Calculated properties

compound; symmetry; theory; remark; result
Cu5Al; Cmmm; r2SCAN; -; "stiffness coefficient c11 183 GPa; stiffness coefficient c12 139 GPa; stiffness coefficient c13 141 GPa; stiffness coefficient c22 184 GPa; stiffness coefficient c23 141 GPa; stiffness coefficient c33 183 GPa"
Hf2RhIn; P4/mmm; r2SCAN; -; "unscreened free-carrier plasma energy ħω_p 3.71 eV; energy of the lowest plasmon mode 12.12 eV; percentage of solar radiation absorbed by an opaque slab 46 %; visible light transmittance of a 10 nm film 24 %; spectral width of the hyperbolic regime 0.00 eV; interband ε2 averaged over 800–2500 nm 32"
HgGeS; P3m1; r2SCAN+rVV10; -; average volume per atom 25.0 Å³ per atom
BaLaPt8B2; P6/mmm; r2SCAN; -; "5d orbital population per Pt atom (occupied states) 9.0; centre of gravity of the occupied Pt 5d states with respect to the Fermi energy -3.38 eV; 2p orbital population per B atom (occupied states) 2.5; centre of gravity of the occupied B 2p states with respect to the Fermi energy -5.25 eV"
CsBa2NpO5; Immm; r2SCAN; -; average volume per atom 20.1 Å³ per atom
Sr2Ag4ZnGa3; P-4m2; r2SCAN; -; "shortest Ag–Ga bond length 2.62 Å; shortest Ag–Zn bond length 2.64 Å; shortest Sr–Ag bond length 3.44 Å"
trigonal AgCl6LiNp; P-31c; r2SCAN+U; -; site-projected magnetic moment of Np 2.89 Bohr magnetons
Cs3RbAu2P2; Pm; r2SCAN+rVV10; -; "Vzz(Rb) -2.82 ×10²¹ V/m²; quadrupole asymmetry parameter for rubidium 0.64; absolute value of the nuclear quadrupole coupling constant of rubidium 9.09 MHz; max. NQR freq. (Rb) 4.85 MHz"
monoclinic Co4O8Zn; C2/m; HSE06; -; computed minimum direct energy gap 2.40 eV
inverse Heusler GaMn2Rh; -; r2SCAN; -; "plasma frequency ωp 5.06 eV; root-mean-square Fermi velocity 5.02 ×10⁵ m/s; product of resistivity and mean free path 9.83 ×10⁻¹⁶ Ω m²; charge-current spin polarization Pj -7 %"
monoclinic Ca3Cu2Mg; C2/m; r2SCAN; -; "imaginary part of the interband dielectric function at 0.5 eV 104; imaginary part of the interband dielectric function at 0.75 eV 41; imaginary part of the interband dielectric function at 1 eV 22; imaginary part of the interband dielectric function at 1.25 eV 13; imaginary part of the interband dielectric function at 1.5 eV 11; imaginary part of the interband dielectric function at 2 eV 7.0"
tetragonal AuLaPtSi2; P4/nmm; r2SCAN; -; Fermi-level density of states g(EF) in the presence of SOC 0.30 per eV per atom
trigonal Cs3KS8W2; P-3m1; r2SCAN+rVV10 shifted to the HSE06 gap; -; "direct-transition absorption onset at α = 1 × 10⁴ cm⁻¹ 3.20 eV; computed excess of the optical onset over the energy gap 0.18 eV; direct-transition absorption onset at α = 10 × 10⁴ cm⁻¹ 3.26 eV; linear absorption coefficient (direct transitions, 589 nm) 0.00 per μm; η_max of an ideal 0.5 μm thick solar cell (direct transitions only) 2.8 %"
hexagonal Cd2GaMg6; P-62m; r2SCAN; -; "ε′(633 nm) -32; imaginary part of the dielectric constant at a wavelength of 633 nm 27"
orthorhombic FeLa2NiSi4; Amm2; r2SCAN; -; DOS at the Fermi level 0.54 per eV per atom
hexagonal Co2Cu3Hf3; P-62m; r2SCAN; metallic, and in good metals electrons carry most of the heat; "bulk modulus divided by modulus of rigidity 2.31; longitudinal wave velocity 4.42 km/s; shear wave velocity 2.32 km/s; average speed of sound 2.59 km/s; Debye temperature TD 311 K; minimal lattice thermal conductivity (k_min) 0.82 W/(m K)"